Computed values

HSEsol gives MgNiSn2 (space group Cmmm) a mean density of states in a window of roughly ±0.4 eV centred on E_F of 0.267 states/eV per atom.
HSE06 gives the Ta_Mo[0] defect (next to 8 Mo) in Ta₃Mo₅ intermetallic (space group P4/mmm, tetragonal) (32-atom simulation cell) a mean density of states in a window of roughly ±0.4 eV centred on E_F of 0.500 states/eV per atom.